We ran RPBE ΔSCF on r2SCAN+rVV10 geometries on a surface Ti atom (bonded to 6 Si, and to O and C of the adsorbate; 0.1 Å above the adsorbate-free surface's top heavy atom) beside intact adsorbed CO on clean (001)-oriented C54 TiSi2 surface (adsorbed at a surface density of 0.64 × 10¹⁴ per cm²) (remark: its lab check passed, but had no case like this; the thin slab distorts; the surface is metastable, as it has a lower form; its calibration, in a metal, may not carry over) and found that its binding energy of the Ti 2p3/2 photoemission line (zero at the Fermi level, calibrated using one measured line) is 454.09 eV.
When a surface Ti atom (bonded to 4 N, and to N of the adsorbate; 0.2 Å below the adsorbate-free surface's top heavy atom; one of 2 alike) beside adsorbed atomic N on bare TiN(100) (coverage 0.86 per nm²) is calculated with PBEsol ΔSCF on r2SCAN+rVV10 geometries (remark: its lab check passed, but had no case like this; its calibration, in a metal, may not carry over; a bond of the surface opens), the binding energy of the Ti 2p3/2 photoemission line (zero at the Fermi level, calibrated using one measured line) is 454.65 eV.